| crystal | space group | case | functional | surface energy [J/m²] |
|---|---|---|---|---|
| ScMgIn | P3m1, no. 156 | (01-12) surface plane | r²SCAN | 0.95 |